Simulation summary

* 1T-zirconium disulphide: the RPA on formation and cohesion (on r2SCAN's orbitals) (remark: from hcp Zr) formation energy E_f at the RPA level -1.73 eV atom⁻¹; vs measured: formation enthalpy = -135.3 kcal/mol (298 K)